Computed values

formula	space group	method	result	measured
tetragonal spinel zinc manganese oxide	-	HSE06	theoretical lowest direct bandgap 3.18 eV; density 5.25 g/cc	band gap = 1.7 eV (spinel, p-type), density = 5.18 g/cm³ (hetaerolite)
Fe2V2O5F3	Pm	r2SCAN+U	theoretical lowest direct bandgap 0.59 eV	-
MgB2O4	P21/c	PBE0	theoretical lowest direct bandgap 7.92 eV; density 2.76 g/cc	-
PbBeO2	P3121	r2SCANh	theoretical lowest direct bandgap 2.87 eV; density 8.35 g/cc	-